Calculated properties

formula, symmetry, case, functional, remark, result
surface reaction SiF2N(CH3)2_ads → N(CH3)2_ads + SiF2_ads at the Ni/Si-terminated (111) surface of NiSi, -, -, RPBE//rev-vdW-DF2, -, activation barrier from the adsorbed reactant 0.84 eV
free-standing (111) slab of monoclinic (P21/c) HfO2 with 3 cation layers, -, "H2O adsorbed on both faces, 4 per 49 Å² on each", PBEsol on r2SCAN+rVV10 geometries, the same calculation in r2SCAN+rVV10 missed its lab check, "surface energy (mean of both faces, relative to the crystal and free H2O at 0 K) -0.24 J/m²; energy change from the bare film (per H2O taken up, negative if favorable) -1.232 eV"
amorphous InGaZnO4 of low density (4.75 g/cm³), -, "In atom (neighbours O at 2.07, 2.07, 2.11 and 2.20 Å; nearest metal Ga at 3.21 Å; 2.62 Å from the defect) at an O vacancy (charge +2; the missing O was bonded to 3 In; nearest metals In at 2.4 Å, In at 2.6 Å, In at 2.9 Å, Zn at 3.1 Å and In at 4.0 Å)", r²SCAN, "not checked against measurements; a learned potential made the glass; without the cell's charged background, about 0.2 eV higher per unit of positive charge; with the core hole its sign may differ", initial-state In 1s binding-energy shift (relative to its element's mean in the defect-free film) 0.87 eV; initial-state In 1s binding-energy shift (relative to the same atom without the defect) 0.89 eV
zinc-blende CdS, F-43m, interstitial Si, HSE, a lower state may be missing; the guest may have taken a host atom's site; a further charge may be stable; this method missed its lab check, highest stable charge 4 e
alpha-alumina, R-3c, "gallium-carbon pair (Ga_Al–C_O), charge -2, C1 symmetry, local vibrational mode: the highest of 2", r²SCAN, the structure may be metastable in r2SCAN, share of the mode's kinetic energy (on the defect's C) 0.83; share of the mode's kinetic energy (on an Al 1.88 Å from the defect's C) 0.07; angle of the motion from the c axis (for the defect's C) 50 degrees
polar orthorhombic (Pca21) ZrO2, -, "clamped to the polar phase's (001) plane at +1% biaxial strain, in its own lowest orientation", r²SCAN, not checked against measurements, energy relative to the polar Pca21 film -4.4 meV per formula unit
"AlMe3 adsorbed on bare tetragonal W2N(001), of the β-Mo2N type", -, "molecular adsorption, coverage 0.68 nm⁻²", r2SCAN+rVV10, "this method missed its lab check; the surface is metastable, as it has a lower form", adsorption energy (against half a free Al2Me6 molecule) -2.54 eV
NiAs-type lanthanum monoiodide, -, cell and coordinates from the r²SCAN meta-GGA, HSE06 + Boltzmann transport with a constant relaxation time, "the same calculation in r2SCAN missed its lab check on Hall coefficients for a constant mean free path; the structure isn't fully relaxed; without dispersion, so weakly bound layers or chains may lie too far apart; so anisotropic that a polycrystal's value can lie far from the mean", ordinary weak-field Hall coefficient at 295 K (negative if electron-like) (field along a) -22.5 ×10⁻¹⁰ m³/C; ordinary weak-field Hall coefficient at 295 K (negative if electron-like) (field along c) -26.4 ×10⁻¹⁰ m³/C; ordinary weak-field Hall coefficient at 295 K (negative if electron-like) (averaged over directions) -23.8 ×10⁻¹⁰ m³/C
YRuSi, Pnma, "crystal structure from r2SCAN, cell edges b, a, c in order of increasing length", r²SCAN, -, "product ρλ of resistivity and mean free path (constant mean free path, along a) 30.5 ×10⁻¹⁶ Ω m²; product ρλ of resistivity and mean free path (constant mean free path, along b) 11.6 ×10⁻¹⁶ Ω m²; product ρλ of resistivity and mean free path (constant mean free path, along c) 16.7 ×10⁻¹⁶ Ω m²; product ρλ of resistivity and mean free path (constant mean free path, from the conductivity's mean over directions) 16.8 ×10⁻¹⁶ Ω m²"
NaTaO3 in its perovskite form, -, "Pnma (No. 62), unstressed, pseudo-cubic axes ordered a ≤ b ≤ c", r2SCAN+rVV10, -, lattice constant a 3.866 Å; lattice constant b 3.866 Å; lattice constant c 3.871 Å; volume per formula unit 57.84 Å³
"SiO2(101) (α-cristobalite, single SiOH: 4.9 nm⁻²)", -, "surface O atom (bonded to Si, and to Hf of the adsorbate; 0.3 Å below the adsorbate-free surface's top heavy atom) beside the adsorbed product of the step O-Hf(NEtMe)3* + Me2NNH2 → O-Hf(NEtMe)2(NHNMe2)* + HNEtMe (earlier: Hf(NEtMe)4 binds at O-H and loses NEtMe as HNEtMe), at a coverage of 0.61/nm²", r2SCAN on r2SCAN+rVV10 geometries, the product may have lower forms, "Bader charge of O (ground state) -1.49 e; Bader charge of O (with the core hole, counting its charge) -0.84 e"
"MoSi2(10-11) surface reaction SiH2F* → SiHF* + H* (hexagonal crystal structure, Si-terminated slab)", -, -, harmonic transition-state theory on rev-vdW-DF2, this method missed its lab check on barriers; the surface itself rearranges; a pose with a barely broken bond is lower, log10 of the forward rate constant in s⁻¹ (200 °C) 13.0; log10 of the forward rate constant in s⁻¹ (300 °C) 13.1; log10 of the forward rate constant in s⁻¹ (400 °C) 13.1